Simulation summary

DFT (r2SCAN) gives an F-decorated As vacancy near the Al₂O₃ interface on the In-terminated InAs(001) surface (2.0 Å into the InAs from interface 1, the upper cation-terminated (001) face of InAs against Al2O3) (remark: one site in one model; shallow levels aren't counted; includes a wider rearrangement of the stack; its depth differs with its charge) a q (E_VBM ≤ EF ≤ E_CBM, InAs) of 2 e.
HISS predicts that H interstitial in the interfacial region of HfO₂ on In-terminated (001) InAs (1.8 Å into the InAs from interface 1, the upper cation-terminated (001) face of InAs against HfO2, bonded to 1 O at charge +1, bonded to 1 In at charge -1) (remark: one site in one model; shallow levels aren't counted; its depth differs with its charge) has a q (E_VBM ≤ EF ≤ E_CBM, InAs) of 1 e.